Task: estimate the r2SCAN+rVV10 result for an O vacancy near the interface of amorphous Al2O3 on amorphous InGa3Zn2O8 (5.1 Å into the amorphous Al2O3 from interface 2, total charge 0, reaction: the O vacancy + H2 → 2 H on its cations) (remark: one path at one site in one model; not checked against measurements).
Answer: transition-state energy relative to the isolated neutral site and gas-phase H2 1.26 eV and E_FS relative to neutral site + H2(g) -0.42 eV

Q: What does RPBE give for oxygen vacancy near the Al2O3/GaN(0001) interface (2.7 Å into the amorphous Al2O3 from interface 1, the Ga face, (0001), of GaN against Al2O3, total charge 0, reaction: the O vacancy + H2 → 2 H on its cations) (remark: one path at one site in one model; not checked against measurements)?
A: The transition-state energy relative to the isolated neutral site and gas-phase H2 is 1.79 eV and the E_FS relative to neutral site + H2(g) is -0.06 eV.

Task: estimate the r2SCAN+rVV10 result for vacant O site near the boundary between non-crystalline HfO2 and non-crystalline SiO2 (0.3 Å into the amorphous HfO2 from interface 1, total charge 0, reaction: the O vacancy + H2 → 2 H on its cations) (remark: one path at one site in one model; the H2 is bound to the site; not checked against measurements).
Answer: transition-state energy relative to the isolated neutral site and gas-phase H2 0.61 eV and E_FS relative to neutral site + H2(g) -0.76 eV

Q: What does r²SCAN give for vacant O site near the boundary between non-crystalline HfO2 and non-crystalline InGaZnO4 (1.5 Å into the amorphous HfO2 from interface 2, total charge 0, reaction: the O vacancy + H2 → 2 H on its cations) (remark: one path at one site in one model; not checked against measurements)?
A: The transition-state energy relative to the isolated neutral site and gas-phase H2 is 1.17 eV and the E_FS relative to neutral site + H2(g) is 0.14 eV.

Q: What does HISS give for an O vacancy near the interface of HfO2/SiO2 on the (001) surface of Si (1.1 Å into the amorphous HfO2 from interface 2, the first interface of SiO2 with HfO2, total charge 0, reaction: the O vacancy + H2 → 2 H on its cations) (remark: one path at one site in one model; the H2 is bound to the site; a doubtful saddle; no saddle lies above both ends; not checked against measurements)?
A: The transition-state energy relative to the isolated neutral site and gas-phase H2 is 0.84 eV.

Q: What does HISS give for a regular Si-N bond near the interface of nitrided SiO2 on the polar faces of 4H-SiC (0.3 Å into the amorphous SiO2 from interface 1, the Si face, (0001), of 4H-SiC against nitrided SiO2, total charge 0, reaction: Si-N + H2 → Si-H + H-N) (remark: one path at one site in one model; more than one step, with one saddle converged; not checked against measurements)?
A: The transition-state energy relative to the isolated neutral site and gas-phase H2 is 2.59 eV.

Q: What does RPBE give for near-interface V_O, SiO2 on Si-strained Si0.5Ge0.5(001) (0.9 Å into the Si0.5Ge0.5 from interface 1, total charge 0, reaction: Si-Si + H2 → Si-H + H-Si) (remark: one path at one site in one model; not checked against measurements)?
A: The transition-state energy relative to the isolated neutral site and gas-phase H2 is 1.94 eV and the E_FS relative to neutral site + H2(g) is 0.16 eV.

Task: estimate the RPBE result for a regular Ga-O bond near the interface of amorphous Al2O3 on β-Ga2O3(-201) (1.8 Å into the β-Ga2O3 from interface 1, total charge 0, reaction: Ga-O + H2 → Ga-H + H-O) (remark: one path at one site in one model; an end point may not be fully relaxed; not checked against measurements).
Answer: transition-state energy relative to the isolated neutral site and gas-phase H2 3.85 eV

Q: What does HSE give for V_O near the SiO2/Si(001) interface (0.0 Å into the Si from interface 1, total charge 0, reaction: Si-Si + H2 → Si-H + H-Si) (remark: one path at one site in one model; not checked against measurements)?
A: The transition-state energy relative to the isolated neutral site and gas-phase H2 is 2.35 eV.

Task: estimate the RPBE result for V_O near the a-Al2O3/bixbyite-In2O3(001) interface (7.2 Å into the bixbyite In2O3 from interface 2, total charge 0, reaction: the O vacancy + H2 → 2 H on its cations) (remark: one path at one site in one model; an end point may not be fully relaxed; not checked against measurements).
Answer: transition-state energy relative to the isolated neutral site and gas-phase H2 2.25 eV and E_FS relative to neutral site + H2(g) 1.15 eV

Task: estimate the r²SCAN result for an O vacancy near the interface of amorphous Al2O3 on amorphous In3GaZn2O8 (1.4 Å into the amorphous Al2O3 from interface 2, total charge 0, reaction: the O vacancy + H2 → 2 H on its cations) (remark: one path at one site in one model; not checked against measurements).
Answer: transition-state energy relative to the isolated neutral site and gas-phase H2 1.43 eV and E_FS relative to neutral site + H2(g) -0.86 eV

Task: estimate the RPBE result for a regular arsenic-arsenic bond near the interface of Al2O3 with the arsenic-terminated (001) face of In0.5Ga0.5As (1.2 Å into the In0.5Ga0.5As from interface 1, the upper As-terminated (001) face of In0.5Ga0.5As against Al2O3, total charge 0, reaction: among the atoms of As-As + H2, a step that breaks As-As and H-H and forms As-H and As-H) (remark: one path at one site in one model; a more direct path may be much lower; not checked against measurements).
Answer: transition-state energy relative to the isolated neutral site and gas-phase H2 1.49 eV